Simulation summary

| Crystal | Space group | Functional | Result |
|---|---|---|---|
| Al4BaO7 | Pnma | r²SCAN | average partial charge on barium by Bader partitioning 1.69 e; average partial charge on aluminum by Bader partitioning 2.56 e; average partial charge on oxygen by Bader partitioning -1.71 e |
| cesium neodymium tetraphosphate | P21/c | r2SCAN shifted to the HSE06 gap | long-wavelength refractive index 1.62; optical dielectric constant 2.63; real part of the complex refractive index at 589 nm 1.63; optical anisotropy Δn in the long-wavelength limit 0.009; birefringence at a wavelength of 589 nm 0.009; Abbe value 77 |
| ScNiZnAl | F-43m | r²SCAN | rigidity modulus 53.3 GPa; Young's modulus E 139 GPa; lateral contraction ratio ν 0.31; mass per unit volume 5.56 g cm⁻³; K 120 GPa; universal anisotropy index (5G_V/GR + KV/KR − 6) 0.90 |
| PtIrNi | P4/nmm | r²SCAN | Drude plasma energy ħΩ_p 6.07 eV; RMS Fermi velocity 4.31 ×10⁵ m/s; resistivity–mean free path product (ρλ) 6.39 ×10⁻¹⁶ Ω m²; smallest intraband plasma frequency 5.10 eV; maximum plasma energy ħω_p 6.50 eV; resistivity–mean free path product along the best axis 5.55 ×10⁻¹⁶ Ω m² |
| Hg3Te2S | Imm2 | HSE | bandgap calculated with spin–orbit coupling (SOC) 0.05 eV |
| PbBa5S6 | C2/m | HSE | calculated lowest direct bandgap 3.27 eV; bandgap calculated with spin–orbit coupling (SOC) 3.04 eV; calculated Eg^dir (with SOC) 3.25 eV |
| AuBaTe2 | I-42d | r2SCAN+rVV10 | imaginary part of the dielectric constant due to interband transitions at 0.5 eV 15; imaginary part of the dielectric constant due to interband transitions at 0.75 eV 3.0; imaginary part of the dielectric constant due to interband transitions at 1 eV 2.0; imaginary part of the dielectric constant due to interband transitions at 1.25 eV 3.1; imaginary part of the dielectric constant due to interband transitions at 1.5 eV 11; imaginary part of the dielectric constant due to interband transitions at 2 eV 5.2 |
| SnV4C2Se | P-6m2 | r²SCAN | bulk modulus K 154 GPa |
| Rh2Hf2La | I4/mmm | r²SCAN | magnitude of the Hf quadrupole coupling constant 1872 MHz; highest-frequency Hf NQR line 401 MHz; EFG Vzz (Rh) -8.24 ×10²¹ V/m²; η of the EFG at Rh 0.00 |
| Tl3KCl4 | Cmmm | r2SCAN+rVV10 | centroid of the occupied Cl 3p PDOS (E_VBM = 0) -2.36 eV |
| In4Cl3F | Pmn21 | r2SCAN+rVV10 | energy above the hull (EAH) 46 meV atom⁻¹; atomisation energy per atom 3.11 eV per atom; mass per unit volume 4.56 g cm⁻³ |
| ZnCa3O4 | Pmn21 | r²SCAN | C11 137 GPa; C12 108 GPa; C13 57.8 GPa; C22 136 GPa; C23 58.1 GPa; C33 144 GPa |